| crystal | space group | system | theory | remark | result |
|---|---|---|---|---|---|
| Pd$_{3}$TlH | Pm$\bar{3}$m, cubic | neutral vacant Pd site, periodic cell with 40 atoms | PBEsol | - | electronic density of states near the Fermi level (within about 0.4 eV) 0.159 states/eV per atom |
| ordered NbGa$_{1.5}$Al$_{1.5}$ | P$\bar{4}$m2, tetragonal | neutral Ga on the Al site (next to 4 Al, 4 Ga and 4 Nb), 32-atom supercell, elemental reference states | WC | doubtful: it includes the strain energy of another functional's geometry | energy of formation 0.22 eV |
| (100) Fr$_{2}$PtH$_{2}$ surface | I4/mmm, tetragonal | 4.4-Å-thick slab | HISS | - | CBM depth below vacuum 1.03 eV |
| Fe2Ni3 | C2/m | - | PBEsol+SOC | - | electronic density of states near the Fermi level (within about 0.4 eV) 0.982 states/eV per atom; highest spin moment of any atom 2.663 Bohr magnetons; max. abs. orbital moment on a single atom 0.054 Bohr magnetons |
| (100) SnGe$_{4}$C surface | I$\bar{4}$m2, tetragonal | H-capped slab of thickness 5.7 Å | HSE06 | - | CBM depth below vacuum 3.75 eV |
| Hf$_{2}$ZrTi$_{7}$Zn$_{10}$ | I4mm, tetragonal | - | PET-OMat-S (machine-learned potential) | - | atomic volume 16.4 Å³ per atom |
| InSnCrF$_{6}$ | P3, trigonal | two-dimensional structure, 1-layer-thick film | vdW-DF | - | magnetic moment 0.33 μ_B/atom |
| RuIr | Cm, monoclinic | Pt-on-Ru substitution (site 5 of 5), 1 of 15 replaced | r²SCAN | - | electronic density of states near the Fermi level (within about 0.4 eV) 0.937 states/eV per atom |
| Pd$_{3}$Au$_{3}$Ag$_{3}$InSn$_{5}$ | R3, rhombohedral | - | PBEsol+DMFT | - | maximum dynamically screened moment of a d shell in the paramagnetic state 0.019 Bohr magnetons; largest instantaneous d-shell magnetic moment 0.675 Bohr magnetons; quasiparticle mass enhancement 1.005 |
| (100) RbMgBi surface | P4/nmm, tetragonal | 4.9-Å-thick slab | r²SCAN | - | surface energy σ 0.34 J m-2 |
| Ga$_{3}$NP$_{2}$ | I$\bar{4}$m2, tetragonal | - | HSE06 | - | threshold energy for strong absorption (10 per micrometer) 2.686 eV; reflectivity at 589 nm 26.81 %; refractive index n (λ = 589 nm) 3.139; k (589 nm) 0.159; refractive index n (λ = 193 nm) 2.606; k (193 nm) 2.883 |
| ScBr$_{3}$ | R$\bar{3}$, rhombohedral | two-dimensional structure, 1-layer-thick film | rVV10 | - | cleavage energy 0.24 J m-2 |